First-principles data

Within r2SCAN, B2 Mn2 Rh5 Zn1 (P4/mbm) is found to have a log moment slope with log volume of 0.35 and a hydrostatic bulk modulus of 205 GPa.
Within r2SCAN, Mg1 Ni1 Y1 Zn1 (F-43m) is found to have a log moment slope with log volume of 5.48 and a hydrostatic bulk modulus of 75.4 GPa.